DFT results

We ran DFT-LDA on Cl substituting for O (next to 1 Bi) in La6BiO12 (R-3) (1 in 24) and found that its density of states within about 0.4 eV of the Fermi level is 0.673 states/eV per atom. When NiCu<sub>8</sub> (I4/mmm) is calculated with vdW-DF3-opt1, the density of states within about 0.4 eV of the Fermi level is 0.361 states/eV per atom. We ran r²SCAN on neutral antisite copper on the niobium sublattice (Cu<sub>Nb</sub>) (3-fold site) in Nb<sub>2</sub>CuCS<sub>2</sub> (P3m1) (calculated in a cell of 24 atoms) and found that its density of states within about 0.4 eV of the Fermi level is 0.311 states/eV per atom. When TaFe<sub>4</sub>Rh (F-43m) is calculated with GGA-PBEsol, the density of states within about 0.4 eV of the Fermi level is 1.120 states/eV per atom, the spin polarisation near the Fermi level is -3.95 % and the largest spin moment on one atom is 1.693 μB. We ran HSE on a neutral sulfur vacancy (V<sub>S</sub>) in Zr<sub>2</sub>S<sub>3</sub> (P-31c) (calculated in a cell of 40 atoms) and found that its density of states within about 0.4 eV of the Fermi level is 0.353 states/eV per atom. We ran r²SCAN on a niobium-on-rhenium substitution (Nb<sub>Re</sub>) in Li<sub>2</sub>ReO<sub>3</sub> (R-3c) (1 out of 8) and found that its density of states within about 0.4 eV of the Fermi level is 0.130 states/eV per atom, its spin polarisation near the Fermi level is -58.45 %, its net spin moment of the cell is 20 μB and its largest spin moment on one atom is 1.764 μB. We ran HSE on a neutral Lu vacancy in LuCrO4 (I41/amd) (36-atom cell) and found that its density of states within about 0.4 eV of the Fermi level is 0.083 states/eV per atom, its spin polarisation near the Fermi level is 47.97 %, its net spin moment of the cell is 3 μB and its largest spin moment on one atom is 1.511 μB. When Cr<sub>5</sub>NiS<sub>8</sub> (P-1) is calculated with GGA-PBEsol (remark: not the ground state), the density of states within about 0.4 eV of the Fermi level is 0.570 states/eV per atom, the spin polarisation near the Fermi level is 24.56 % and the largest spin moment on one atom is 2.443 μB. When a zirconium-on-yttrium substitution (Zr<sub>Y</sub>) (10-fold site) in Y<sub>3</sub>Pd<sub>2</sub> (R-3) (1 out of 18) is calculated with r²SCAN, the density of states within about 0.4 eV of the Fermi level is 0.960 states/eV per atom. We ran vdW-DF-cx on a neutral lanthanum vacancy (V<sub>La</sub>) in La<sub>2</sub>YO<sub>3</sub> (P-3m1) (calculated in a cell of 24 atoms) and found that its density of states within about 0.4 eV of the Fermi level is 0.374 states/eV per atom. When Mg<sub>8</sub>Bi (I4/mmm) is calculated with HSE, the density of states within about 0.4 eV of the Fermi level is 0.350 states/eV per atom. When FeIr<sub>3</sub>Zn<sub>2</sub> (Cmmm) is calculated with OFR2, the density of states within about 0.4 eV of the Fermi level is 0.588 states/eV per atom, the spin polarisation near the Fermi level is 34.48 % and the largest spin moment on one atom is 3.043 μB.